DFT results

Crystal & Space group & System & Theory & Remark & Defect formation enthalpy ΔH$_{f}$ [eV] \\
\hline
Al$_{2}$Ga$_{3}$BAs$_{6}$ & P3m1, #156 & neutral interstitial F atom, supercell size: 48 atoms, reference: pure elements & SevenNet-0+D3(BJ) (machine-learned potential) & - & -3.00 \\
Mg2Rh2Si & P4/mbm & neutral Mg-on-Si antisite, 40-atom cell, from the pure elements & MS2 & doubtful: it includes the strain energy of another functional's geometry & 1.02 \\
Mg4Sc5Au & P4/mmm & neutral Sc vacancy (site 1 of 3), 40-atom cell, from the pure elements & r2SCAN+SOC & - & 1.65 \\
Ti$_{2}$HfO$_{6}$ & Cm, #8 & neutral O self-interstitial, supercell size: 36 atoms, reference: pure elements & LDA & doubtful: it includes the strain energy of another functional's geometry & 0.81 \\
MgAg2Ga5 & Pbam & neutral Ga vacancy (next to 4 Ag, 6 Ga and 2 Mg), 32-atom cell, from the pure elements & HSE06 & doubtful: it includes the strain energy of another functional's geometry & 0.11 \\
Sb$_{4}$O$_{5}$Br$_{2}$ & P2$_{1}$/c, #14 & neutral interstitial H atom, supercell size: 44 atoms, reference: pure elements & HSE06 & doubtful: it includes the strain energy of another functional's geometry & 1.74 \\
ordered InP$_{0.4}$Sb$_{0.6}$ & Cm, #8 & neutral Sb antisite on the In site (site 3 of 5), supercell size: 40 atoms, reference: pure elements & LDA & doubtful: it includes the strain energy of another functional's geometry & 1.36 \\
ZrHf$_{3}$Mg$_{3}$ & P6$_{3}$/m, #176 & neutral Hf vacancy defect, supercell size: 28 atoms, reference: pure elements & HSE06 & doubtful: it includes the strain energy of another functional's geometry & 1.97 \\
GaAuTe$_{2}$ & P1, #1 & neutral Au vacancy defect (site 1 of 2), supercell size: 32 atoms, reference: pure elements & r2SCAN+D3(BJ) & - & 0.51 \\
Mo$_{2}$TiGe$_{6}$ & C222, #21 & neutral Ge vacancy defect (next to 5 Ge, 2 Mo and 3 Ti), supercell size: 36 atoms, reference: pure elements & PBEsol & - & 1.22 \\
Ag2RhCl6 & R-3 & neutral Rh vacancy, 36-atom cell, from the pure elements & rMS-RPBEl & doubtful: it includes the strain energy of another functional's geometry & 2.22 \\
Y2TaPt9 & P4/mmm & neutral Pt vacancy (site 2 of 4), 24-atom cell, from the pure elements & HSE06 & doubtful: it includes the strain energy of another functional's geometry & 1.67 \\
C1b MnNiSb & - & neutral Sb vacancy defect, supercell size: 24 atoms, reference: pure elements & AM05 & doubtful: it includes the strain energy of another functional's geometry & 4.38 \\
PdPt$_{4}$Ti$_{5}$ & P4/mmm, #123 & neutral Pd antisite on the Pt site (site 1 of 2), supercell size: 40 atoms, reference: pure elements & BEEF-vdW & doubtful: it includes the strain energy of another functional's geometry & 0.71 \\
La$_{8}$AsP$_{3}$Te$_{4}$ & R$\bar{3}$m, #166 & neutral As antisite on the Te site (site 2 of 2), supercell size: 32 atoms, reference: pure elements & r2SCAN & - & 0.41 \\
Ni$_{2}$Pd$_{2}$PtFe$_{3}$ & Cm, #8 & neutral Pd antisite on the Fe site (next to 2 Fe, 4 Ni, 4 Pd and 2 Pt), supercell size: 32 atoms, reference: pure elements & r2SCAN & doubtful: it includes the strain energy of another functional's geometry & 0.34 \\